DFT results

Ir3Co [#65] ((001) in-plane biaxial strain of +1.5%) was studied in PW91, where its net magnetization equals 0.00 Bohr magnetons per atom.